With r²SCAN+rVV10, we obtain for Ga4SnS4 (space group Pa-3, No. 205) a mean atomic volume of 22.1 Å³ per atom.